Calculated properties

HSE06 gives a S antisite on the Si site in Ag2HgSiS4 in No. 121 (remark: further charges may be stable) an E(2+/0) - E_VBM of 0.70 eV, an E_CBM - E(2+/0) of 0.83 eV, an E(0/−) - E_VBM of 1.07 eV, an E_CBM - E(0/−) of 0.46 eV, an E(−/2−) - E_VBM of 1.31 eV and an E_CBM - E(−/2−) of 0.22 eV.